Computed values

We ran G0W0 with spin-orbit coupling on anti-Ruddlesden-Popper Sr<sub>4</sub>P<sub>2</sub>O and found that its calculated VBM–CBM gap is 2.4 eV.